Simulation summary

orthorhombic Ti₂TaB₄ (Immm, #71) | DFT-r2SCAN | reflectance (450 nm) 48 % | reflectance (550 nm) 50 % | reflectance (633 nm) 53 % | reflectance (650 nm) 54 %
tetragonal ScIr₄ZnGa₂ (P4/mmm, #123) | DFT-r2SCAN | reflectance (450 nm) 52 % | reflectance (550 nm) 47 % | reflectance (633 nm) 44 % | reflectance (650 nm) 44 %
monoclinic La₃Rh₄Si₂ (C2/m, #12) | DFT-r2SCAN | reflectance (450 nm) 51 % | reflectance (550 nm) 54 % | reflectance (633 nm) 54 % | reflectance (650 nm) 54 %
tetragonal La₂PdAl₁₀ (I4/mmm, #139) | DFT-r2SCAN | reflectance (450 nm) 59 % | reflectance (550 nm) 60 % | reflectance (633 nm) 62 % | reflectance (650 nm) 62 %
orthorhombic TaWMo (Fmm2, #42) | DFT-r2SCAN | reflectance (450 nm) 56 % | reflectance (550 nm) 55 % | reflectance (633 nm) 60 % | reflectance (650 nm) 60 %
ScRhIn (Pnma) | DFT-r2SCAN | reflectance (450 nm) 55 % | reflectance (550 nm) 55 % | reflectance (633 nm) 56 % | reflectance (650 nm) 56 %
monoclinic Mg₈In₂Ga (C2/m, #12) | DFT-r2SCAN | reflectance (450 nm) 86 % | reflectance (550 nm) 86 % | reflectance (633 nm) 86 % | reflectance (650 nm) 86 %
orthorhombic La₃Mg₂Co (Cmmm, #65) | DFT-r2SCAN | reflectance (450 nm) 60 % | reflectance (550 nm) 60 % | reflectance (633 nm) 64 % | reflectance (650 nm) 64 %
tetragonal Zn₁₄GaAl (P4/mmm, #123) | DFT-r2SCAN | reflectance (450 nm) 73 % | reflectance (550 nm) 89 % | reflectance (633 nm) 96 % | reflectance (650 nm) 96 %
cubic Ni₂FeO₄ (Fd3̄m, #227) | r2SCAN+U | reflectance (450 nm) 17 % | reflectance (550 nm) 22 % | reflectance (633 nm) 15 % | reflectance (650 nm) 17 %
tetragonal Y₃PdAl₂ (P4/mmm, #123) | DFT-r2SCAN | reflectance (450 nm) 52 % | reflectance (550 nm) 57 % | reflectance (633 nm) 58 % | reflectance (650 nm) 58 %
tetragonal Y₂Pd₃AgSn₄ (P4̄m2, #115) | DFT-r2SCAN | reflectance (450 nm) 44 % | reflectance (550 nm) 48 % | reflectance (633 nm) 55 % | reflectance (650 nm) 56 %
tetragonal Ni₂RhPdSi₂ (P4mm, #99) | DFT-r2SCAN | reflectance (450 nm) 50 % | reflectance (550 nm) 51 % | reflectance (633 nm) 53 % | reflectance (650 nm) 53 %
tetragonal CaMg₂ (I4/mmm, #139) | DFT-r2SCAN | reflectance (450 nm) 77 % | reflectance (550 nm) 79 % | reflectance (633 nm) 79 % | reflectance (650 nm) 78 %
trigonal La₃Mg₂Al (P3̄m1, #164) | DFT-r2SCAN | reflectance (450 nm) 59 % | reflectance (550 nm) 59 % | reflectance (633 nm) 58 % | reflectance (650 nm) 58 %
orthorhombic TaNiAl (Imma, #74) | DFT-r2SCAN | reflectance (450 nm) 49 % | reflectance (550 nm) 54 % | reflectance (633 nm) 57 % | reflectance (650 nm) 58 %
trigonal Hf₃ZrC₂Sb₂ (P3m1, #156) | DFT-r2SCAN | reflectance (450 nm) 44 % | reflectance (550 nm) 53 % | reflectance (633 nm) 59 % | reflectance (650 nm) 58 %
tetragonal Pd₆SnAs (P4/mmm, #123) | DFT-r2SCAN | reflectance (450 nm) 65 % | reflectance (550 nm) 65 % | reflectance (633 nm) 66 % | reflectance (650 nm) 66 %
Y4AuPSe2 (P2/m) | DFT-r2SCAN | reflectance (450 nm) 29 % | reflectance (550 nm) 26 % | reflectance (633 nm) 26 % | reflectance (650 nm) 28 %
tetragonal SrRh₂SnBi (P4/nmm, #129) | DFT-r2SCAN | reflectance (450 nm) 46 % | reflectance (550 nm) 51 % | reflectance (633 nm) 52 % | reflectance (650 nm) 52 %
tetragonal TiRhPtIn (I4̄m2, #119) | DFT-r2SCAN | reflectance (450 nm) 55 % | reflectance (550 nm) 54 % | reflectance (633 nm) 55 % | reflectance (650 nm) 55 %
orthorhombic Pt₇Zn₁₂ (Pbam, #55) | DFT-r2SCAN | reflectance (450 nm) 49 % | reflectance (550 nm) 54 % | reflectance (633 nm) 60 % | reflectance (650 nm) 60 %
Tb2MgPd2 (P4/mbm) | DFT-r2SCAN | reflectance (450 nm) 47 % | reflectance (550 nm) 54 % | reflectance (633 nm) 56 % | reflectance (650 nm) 58 %
Mg4ZnSn3 (P4/mmm) | DFT-r2SCAN | reflectance (450 nm) 82 % | reflectance (550 nm) 76 % | reflectance (633 nm) 79 % | reflectance (650 nm) 81 %